DFT results

formula  theory  remark  energy required to break the bond at T = 0 K [eV]
homolytic cleavage of the Zn–O bond in gaseous ZnO  CCSD(T)//ωB97X-D3(BJ)  not checked against measurements; the neutral has a lower form  1.06
gas-phase dissociation SiMe2(SMe) → SiMe2 + SMe  PBE0-D3(BJ)//ωB97X-D3(BJ)  not checked against measurements  2.87